{"formula": "SnZnSeTe", "sg": "P63mc", "case": "sheet, 1 layer", "xc": "r2SCAN-L", "remark": "doubtful", "E_vac − E_CBM [eV]": 4.57}
{"formula": "RbSiH3", "sg": "P2_1/m, no. 11", "case": "(1 1 0) surface, 14.0-Å-thick slab", "xc": "DFT (LDA)", "E_vac − E_CBM [eV]": 2.10}
{"formula": "ordered Hf0.25Zr0.5Ti0.25S2", "sg": "Pm, no. 6", "case": "atomically thin sheet, number of layers: 2", "xc": "DFT (LDA)", "E_vac − E_CBM [eV]": 5.82}
{"formula": "KAl2NbO6", "sg": "C2/c, no. 15", "case": "(0 0 1) surface, 8.5-Å-thick slab", "xc": "TASK", "E_vac − E_CBM [eV]": 2.01}
{"formula": "RbCaCl3", "sg": "I4/mcm", "case": "(100) surface, 7.4 Å film", "xc": "DFT (r2SCAN)", "E_vac − E_CBM [eV]": 1.65}
{"formula": "Sr2BeP2", "sg": "Cmc2_1, no. 36", "case": "(1 0 0) surface, 3.9-Å-thick slab", "xc": "HSEsol+SOC", "E_vac − E_CBM [eV]": 2.47}
{"formula": "Sr2NiO3Cl", "case": "thin (100)-oriented layer, ~8 Å thick, outermost Ni replaced by V", "xc": "DFT (LDA)", "E_vac − E_CBM [eV]": 3.23}
{"formula": "Lu4Hf3O12", "sg": "P-1, no. 2", "case": "(1 1 0) surface, 7.8-Å-thick slab", "xc": "SG4", "E_vac − E_CBM [eV]": 2.09}